First-principles data

1. NbMoCo4 (F-43m): MACE-MPA-0 (machine-learned potential) alloy formation enthalpy from the Fd-3m parent compounds NbCo2 and MoCo2 -3.716 meV/atom